First-principles data

At the r2SCAN meta-GGA level, Sc₂Ni₉Al (P4/mmm) shows a color coordinate L* of 83, a CIELAB a* of 0.00, a CIELAB b* (+ yellow, − blue) of 4 and a CIE 1976 a,b chroma of 4.

According to r2SCAN meta-GGA, Zr₂MnCu (P4/mmm) (remark: metallic, and in good metals electrons carry most of the heat) has a ratio of bulk modulus to shear modulus of 2.85, a vl of 4.64 km s⁻¹, a S-wave velocity VS of 2.27 km s⁻¹, a Debye velocity of 2.55 km s⁻¹, a Debye temperature θD of 289 K and a κph,min of 0.74 W m-1 K-1.

At the r²SCAN+rVV10 level, Cs₃GaS₃ (C2/m) shows an elastic constant C46 of 1.3 GPa.

According to r2SCAN meta-GGA, NaCr2RhO8 (C2/m) has a formation energy from the elements of -1.71 eV atom⁻¹.